With rev-vdW-DF2, we obtain for CH3CH2O(ads) on Mo(110) precovered with cyclopentadienyl (Cp) groups at 2.3 per nm² (simulation cell of 1.75 nm² in the surface plane) (remark: this method missed its lab check on clean surfaces) a formation energy w.r.t. CH4(g) + H2O(g) + H2(g) of 0.00 eV.